When the product complex of the gas-phase ligand exchange Cu(dmap)2 + Zn(C2H5)2 → Cu(C2H5)(dmap) + Zn(C2H5)(dmap) (doublet; dmap: 1-dimethylamino-2-propoxide) is calculated with PW6B95-D3(BJ)//ωB97X-D3(BJ) (remark: not checked against measurements), the enthalpy minus the summed enthalpies of the isolated reactants, all at 298 K is -114.9 kJ mol⁻¹.
When the gas-phase ligand exchange Ti(N(CH3)2)4 + Al(CH3)2Cl → Ti(N(CH3)2)3Cl + Al(N(CH3)2)(CH3)2 is calculated with ωB97X-D3(BJ), the Ti–N interatomic distance for the bond that reacts in the first reactant is 1.90 angstrom, the BO_Mayer(Ti–N) of the reacting bond in reactant 1 is 0.96, the Ti Hirshfeld charge (first reactant) is 0.51 e, the R_Al–Cl (reacting bond in reactant 2) is 2.11 angstrom, the MBO(Al–Cl) for the reacting bond in the second reactant is 1.14 and the q(Al) (Hirshfeld, second reactant) is 0.58 e.
When Zr in place of one Ta atom 1.2 Å below the Si-terminated TaSi2(10-12) surface is calculated with BEEF-vdW on rescaled rev-vdW-DF2 geometries (remark: the same calculation in rev-vdW-DF2 missed its lab check on pure metals), the energy to replace one tantalum atom with zirconium using the elemental solids as reservoirs is -0.54 eV and the energy of segregation from the corresponding site 4.2 Å deep to this site (negative if favorable) is -0.52 eV.
We ran HSE06+D3(BJ) on an S vacancy near the interface of amorphous SiO2 on monolayer MoS2 (1.5 Å into the monolayer MoS2 from interface 1, at a site bonded to 3 Mo) (remark: one site in one model; a broken-symmetry spin state) and found that its net spin moment, q = -1 is 1 Bohr magnetons, its shortest Mo-Mo distance across the vacancy in charge state -1 is 3.09 angstrom and its highest Hirshfeld atomic spin density, on Mo, q = -1 is 0.64 Bohr magnetons.
We ran TASK on near-interfacial O_i defect in an a-Al2O3/a-In3GaZn2O8 stack (5.6 Å into the amorphous Al2O3 from interface 1, bonded to 1 Al + 1 O at charge 0, bonded to 3 Al at charge -2) (remark: one site in one model; shallow levels aren't counted; the defect moves or rebonds away from this site; its depth differs with its charge) and found that its thermodynamically stable charge state with EF at the valence band maximum of amorphous In3GaZn2O8 is 0.00 e and its q(EF = E_CBM), a-In3GaZn2O8 is -2 e.
We ran LAK on r2SCAN geometries on a Zn atom (bonded to 4 O; 3.79 Å from the defect) at an O vacancy with one H 2.2 Å away (charge -1; as H on metal; the missing O was bonded to 2 In and 1 Zn; the metals nearest to the vacant site are In at 1.6 Å, Zn at 1.7 Å, In at 2.4 Å, Ga at 3.3 Å and In at 3.5 Å) in amorphous mixed oxide of indium, gallium and zinc in the atomic proportions 3:1:1 (remark: such values missed their lab check; a learned potential made the glass; it may ionize in a larger cell; metals trap two of the electrons, and in HSE06 such forms are almost never as stable as charge +1) and found that its ⁶⁷Zn quadrupole coupling constant (C_Q) is 20.2 MHz.
We ran DFT-r2SCAN on the recoil ejection of O from the surface of clean Al(111) + 14.5 O/nm² (kick along the outward normal to the O atom, which has 3 O-Al bonds to the surface and is outermost, 0.83 nm² cell at 0 K) and found that its ⟨d(O-Al)⟩ to the surface before the kick is 1.78 angstrom, its pre-kick Bader charge of the kicked O is -1.70 e and its mean Bader charge ⟨q_Al⟩ of its bonding partners before the recoil is 2.00 e.
When a surface Sn atom (bonded to 5 O, and to N of the adsorbate; 1.9 Å below the adsorbate-free surface's top heavy atom) beside the adsorbed product of the step OH* + N2H4 → NHNH2* + H2O on hydroxylated rutile SnO2(110) slab, 4.7 terminal OH and 4.7 μ-OH per nm² (coverage 0.78 per nm²) is calculated with r2SCAN+rVV10 (remark: the product may have lower forms), the shortest Sn-O bond distance is 2.07 angstrom, the max. Sn-O bond distance is 2.11 angstrom and the Sn–N bond length to the adsorbate is 2.11 angstrom.
When the band of the bend of OH bonded to Hf and Si (mixed with the Si-O stretch of OH bonded to Si; bend of OH bonded to Si; the higher in wavenumber of 2 such; 2 modes per cell) at the reacting site before the step Hf-O-H* + GaMe3 → Hf-O-GaMe2* + CH4 (earlier: HfCl4 binds at O-H and loses Cl as HCl, then H2O replaces the grafted group's Cl with OH, releasing HCl (three times)) on α-cristobalite SiO2(101) with 4.9 single silanols per nm² (1.6 nm² cell) is calculated with r2SCAN+rVV10 (remark: not checked against measurements), the integrated IR absorption intensity per cell, polarised along the surface normal is 17 km/mol.
We ran TASK on r2SCAN geometries on bulk AlSb (F-43m) in which C substitutes for 6.25% of the Sb (N_C = 1.1×10²¹ cm⁻³) (periodic array of neutral dopants, at the undoped r2SCAN+rVV10 lattice, no spin-orbit coupling) (remark: not checked against measurements) and found that its number of free holes per dopant atom is 1.
We ran r2SCAN ΔSCF on a Ga atom (with a share of the trapped electrons; neighbours O at 1.95, 1.97 and 2.00 Å; H at 1.77 Å; nearest metal Ga at 2.52 Å; 1.34 Å from the defect) at an O vacancy holding one H (charge -1; as H on metal; the missing O was bonded to 1 In and 2 Ga; nearest metals Ga at 1.3 Å, Ga at 2.0 Å, In at 2.2 Å, Ga at 3.5 Å and Ga at 3.6 Å) in indium gallium oxide (amorphous, 1 In per 5 Ga) (remark: not checked against measurements; a learned potential made the glass; metals trap two of the electrons, and in HSE06 such forms are almost never as stable as charge +1; without the cell's charged background, about 0.2 eV higher per unit of positive charge) and found that its ΔEB(Ga 2p) with respect to the pristine-film Ga average is -0.75 eV.
When Mg on Al's site next to Y on Al's site in α-Al2O3 (R-3c) (charge 0, spin 1/2, about C1 symmetry, nucleus: Al with 6 O at 1.85 to 1.96 Å, 1.96 Å from the atom with the most spin) is calculated with DD-PBE0 on HSE06 geometries (remark: the isotropic part lacks core polarization), the ²⁷Al isotropic hyperfine coupling constant is -12.8 MHz and the axial part b of the aluminum-27 hyperfine interaction (A∥ = A_iso + 2b) is 2.07 MHz.
When one Cs atom on free-standing single-layer 1H-MoS2 with a lone substitutional Nb on one Mo position (where it lands, in a periodic sheet of 81 atoms) is calculated with r2SCAN+rVV10, the highest occupied level relative to vacuum on the atom side is -4.88 eV and the E_LUMO − E_vac (atom side) is -3.13 eV.
When the band of the antisymmetric deformation of CH3 bonded to N (12 modes per cell) at the reacting site after the step N-H* + Hf(NMe2)4 → N-Hf(NMe2)3* + HNMe2 on amorphous Si3N4 with 4.3 NH2/nm² and 4.3 NH/nm² (1.2 nm² cell) is calculated with r2SCAN+rVV10 (remark: such values missed their lab check in r2SCAN+rVV10; one small patch, and a learned potential made the glass; the product may have lower forms), the harmonic vibrational frequency (intensity-weighted average) is 1472 cm⁻¹ and the harmonic frequency with H replaced by D is 1063 cm⁻¹.
We ran HSE06 ΔSCF on r2SCAN geometries on a random atom in indium gallium oxide (amorphous, 2 In per 1 Ga) (defect-free) (remark: not checked against measurements; a learned potential made the glass) and found that its ΔEB(O 1s) relative to the O average in the defect-free film (mean of 64 sites) is 0.03 eV, its shift in O 1s core-electron binding energy (ΔCEBE) from the O average of the film without defects, minimum of 64 sites is -0.71 eV, its highest O 1s core-level shift among 64 sites, relative to the mean O 1s binding energy of the defect-free film is 1.05 eV, its 1-standard-deviation spread of the O 1s XPS chemical shift over 64 sites is 0.42 eV, its ΔEB(O 1s) averaged over the 10 sites with a first coordination shell of 2 In and 1 Ga, measured from the mean O value in the film without defects is -0.19 eV and its ΔEB(O 1s) averaged over the 10 sites with a first coordination shell of 2 In and 2 Ga, measured from the mean O value in the film without defects is 0.51 eV.
When the reaction NiCp(NO)(g) + 22/5 O2(g) → Ni(s) + 4 CO2(g) + CO(g) + 17/10 H2(g) + 1/2 N2(g) + 4/5 H2O(g) is calculated with ωB97M-V with measured sublimation enthalpies (remark: this method missed its lab check), the enthalpy of reaction at 298 K is -21.82 eV.
When the (N_S + Cl_S) complex in 2H-MoS2 (2H polytype, at the measured lattice, charge -1, Cs symmetry, atom: the defect's N, with 3 Mo as neighbours) is calculated with DFT-r2SCAN, the Einstein wavenumber ν̃_E in the stiffest direction with the remaining atoms held fixed is 583 cm⁻¹, the Einstein wavenumber along the intermediate principal axis (all other atoms fixed) is 561 cm⁻¹ and the single-atom vibrational frequency in the softest direction with all other atoms frozen is 517 cm⁻¹.
We ran RPBE on rescaled rev-vdW-DF2 geometries on subsurface interstitial B under the Si-terminated PtSi(011) surface (axes b < a < c, 1.3 B atoms/nm², most stable site up to 2.37 Å deep) (remark: the same calculation in rev-vdW-DF2 missed its lab check on pure metals; a host atom moved far off its site; reference state: metastable, as a structure with a displaced host atom lies lower) and found that its energy with respect to surface-adsorbed B is 0.52 eV.
When a Ga atom (bonded to 4 O; 2.98 Å from the defect) at interstitial H (charge -1; as H on metal; nearest metals In at 1.7 Å, In at 2.3 Å, Ga at 3.0 Å, In at 3.1 Å and Ga at 3.1 Å) in indium gallium oxide (amorphous, 1 In per 2 Ga) is calculated with LAK on r2SCAN geometries (remark: such values missed their lab check; a learned potential made the glass; usually not the lowest form at this charge), the NQCC C_Q for Ga-71 is -23.3 MHz.
We ran r2SCAN+rVV10 on SiMe2(NMe2)2 adsorbed on aminated monoclinic HfO2(001), with 3.8 bridging NH2 and 3.8 bridging OH per nm² (coverage 0.95 per nm², intact) (remark: not checked against measurements; the surface is metastable, as it has a lower form) and found that its adsorption energy, negative when adsorption is favourable is -0.82 eV.
We ran r2SCAN on r2SCAN+rVV10 geometries on a C atom (in CHO2; bonded to H and 2 O) of reacted HCOOH (split into CHO2 (on Zn) and H (on O)) on wurtzite ZnO(10-10) hydroxylated to 3.0 terminal and 3.0 bridging OH plus 3.0 adsorbed H2O per nm² (coverage 0.75 per nm²) (remark: other products may be lower) and found that its ground-state Bader charge of C is 1.68 e.
When Mn on the Ru sublattice at the Σ7 (321)[-111] symmetric tilt GB of CsCl-ordered RuAl (one solute atom per 1.00 nm²) is calculated with DFT-PBEsol (remark: not checked against measurements), the Rice-Wang ΔW_sep per solute, most favorable free-surface site on either side of the fracture (< 0 embrittling) is -0.39 eV.
When a free-standing 0.44 nm thick (100) film of TaN (Fm-3m) (2 atomic layers) is calculated with PBEsol on rescaled r2SCAN geometries, the DOS at EF is 0.548 states/(eV atom).
When an In atom (bonded to 5 O at 2.06 to 2.30 Å) in amorphous mixed oxide of indium, gallium and zinc in the atomic proportions 1:2:1 (defect-free, quenched sample 7) is calculated with LAK on r2SCAN geometries (remark: such values missed their lab check, which had only other elements; a learned potential made the glass), the C_Q (e²qQ/h) of ¹¹⁵In is 231 MHz.
When CoAl (Pm-3m, cubic) (in biaxial tension in (100), equal strains in the plane, free along its normal) is calculated with RPBE (remark: not checked against measurements; in r2SCAN an instability sets in before the peak), the theoretical strength σth under biaxial loading (first maximum of true stress vs. strain) is 28.3 GPa and the biaxial engineering strain at peak stress is 22 %.
When the band of the symmetric C-H stretch of CH3 bonded to C (one mode per cell) at the reacting site after the step Pt(MeCp)Me3 → Pt(MeCp)Me2* + Me* on Ru(0001) with a (2×2) O adlayer at quarter-monolayer coverage in hcp hollows (1.0 nm² cell) is calculated with r2SCAN+rVV10 (remark: not checked against measurements; the product may have lower forms), the integrated IR absorption intensity per cell, polarised along the surface normal is 10 km/mol.
When an O atom (bonded to 3 In and 1 Zn; 3.60 Å from the defect) at an O vacancy (charge 0; the missing O was bonded to 3 In; nearest metals In at 2.0 Å, In at 2.3 Å, In at 2.6 Å, Zn at 3.2 Å and Zn at 3.3 Å) in indium zinc oxide (amorphous, 1 In per 1 Zn) is calculated with HSE06 on r2SCAN geometries (remark: such values missed their lab check; a learned potential made the glass; it may ionize in a larger cell), the NQCC C_Q for ¹⁷O is 2.93 MHz.
We ran binary-encounter-Bethe (BEB) theory on Hartree-Fock orbitals with an ωB97M-V threshold on gaseous MnO (name: manganese monoxide) (remark: not checked against measurements; its ionization threshold is unsure) and found that its total electron-impact ionization cross section at 10 eV is 0.327 Å², its total electron-impact ionization cross section at 12 eV is 0.807 Å², its total electron-impact ionization cross section at 15 eV is 1.46 Å², its total electron-impact ionization cross section at 20 eV is 2.47 Å², its total electron-impact ionization cross section at 30 eV is 3.80 Å² and its total electron-impact ionization cross section at 50 eV is 4.86 Å².
We ran r2SCAN molecular dynamics on the recoil ejection of Cl from the surface of initially clean asymmetric-dimer Ge(100)-p(2×2) with Cl added to a coverage of 4.7 × 10¹⁴ atoms/cm² (kick along the outward normal to the Cl atom, which has 1 Cl-Ge bond to the surface and is outermost, 1.28 nm² cell at 0 K) (remark: this method missed its lab check on differences between elements' cohesive energies) and found that its min. recoil energy required for ejection is 3.97 eV and its minimum recoil energy for ejection over the removal energy at frozen geometry is 1.12.
When the (v_N + Be_B) complex in h-BN (P63/mmc, hexagonal) (at the measured lattice, charge -1, spin 1/2, about C2v symmetry, nucleus: B with 3 N at 1.43 to 1.44 Å, 2.47 Å from the atom with the most spin) is calculated with r2SCAN on HSE06 geometries, the nuclear quadrupole coupling constant of ¹¹B is 3.56 MHz and the site spin magnetisation (Voronoi-cell integration) is 0.050 electrons.
We ran HSE06 on r2SCAN+rVV10 geometries on a SnSSe/SnSe2 van der Waals bilayer in AbC AbC stacking, upper SnSSe layer with S facing SnSe2, Se facing vacuum and Sn in between (sites lettered from the bottom, anions in capitals, strained to a common lattice) (remark: not checked against measurements) and found that its VBM with respect to the top-side vacuum level (at 0.24 of the way from Γ to M) is -6.185 eV, its fraction of the VBM probability density in layer 1 from the bottom is 100 %, its fraction of the VBM probability density in layer 2 from the bottom is 0.00 %, its vacuum-aligned CBM at M (top-side vacuum reference) is -4.942 eV, its fraction of the CBM probability density in layer 1 from the bottom is 19 % and its fraction of the CBM probability density in layer 2 from the bottom is 81 %.
When As on Ga's site next to B on Ga's site in zinc-blende GaAs (F-43m) (charge +1, Cs symmetry, local vibrational mode: the 3rd highest of 3) is calculated with DFT-r2SCAN, the Δω_harm (¹¹B→¹⁰B at defect B) is 22.2 cm⁻¹.